Calculations on SnZrHfS6 [Cm, no. 8] with DFT-LDA (remark: doubtful: it includes the strain energy of another functional's geometry) yield a ΔE_mix vs. C2/m Zr2SnS6 and C2/m Hf2SnS6 of 0.116 meV/atom.